{"formula": "ordered Sr₂InHg₃Sn₁.₅Ge₂.₅", "sg": "Fmm2", "xc": "r2SCAN+SOC", "average DOS within approximately ±0.4 eV of the Fermi level [states/eV per atom]": 0.260}
{"formula": "ordered BaIn₁.₅Ga₀.₅O₄", "sg": "P3", "xc": "SG4", "atomic volume [A^3/atom]": 18.2}
{"formula": "Mg₂Zn₅S₇", "sg": "R3m", "xc": "PET-OMAD-S (machine-learned potential)", "bulk modulus [GPa]": 69}
{"formula": "Mn2GaAl", "sg": "P4/mmm", "xc": "PBEsol+DMFT", "maximum PM-phase persistent d-shell moment [μB]": 1.965, "maximum short-time (τ = 0) d-shell moment [μB]": 2.595}